zinc blende Al0.67Sc0.33N with Ca on 4.17% of the cation sites and Hf on 4.17% of the cation sites, stress-free, one quasi-random Al28Sc16Hf2Ca2N48 cell by r2SCAN+rVV10 => effective coordination number of Hf 4.0, mean bond length of Hf 2.045 Å, effective coordination number of N 3.7, mean bond length of N 1.968 Å